DFT results

Formula; Symmetry; Method; Result
ordered CuGa0.5Al0.5O2; P-3m1, No. 164; r2SCAN; ΔEf -1.89 eV per atom
IrIn16Ga15Sb32; Imm2, No. 44; HSE06; computed bandgap 0.00 eV
Y2ZnTe; Cmcm, No. 63; r2SCAN; "density 5.78 g cm⁻³; ΔE vs. competing phases 23 meV/atom; cohesion energy 3.97 eV per atom; density of states at the Fermi level 0.63 per eV per atom"
Cd3TeSe2; Cc, No. 9; r2SCAN+rVV10; "density 5.68 g cm⁻³; ΔE vs. competing phases 7 meV/atom; cohesion energy 2.63 eV per atom"
L12 yttrium trialuminide; -; r2SCAN; "shear modulus 71 GPa; Young's modulus E 166 GPa"
Ca4CuGa3; Pmm2, No. 25; r2SCAN+rVV10; "density 3.56 g cm⁻³; ΔE vs. competing phases 29 meV/atom; cohesion energy 3.17 eV per atom; density of states at the Fermi level 0.56 per eV per atom"
orthorhombic lutetium tungstate; -; HSE06; computed bandgap 6.29 eV
BiCdS2Br; C2/m, No. 12; r2SCAN+rVV10; "density 6.24 g cm⁻³; ΔE vs. competing phases -21 meV/atom; cohesion energy 3.03 eV per atom"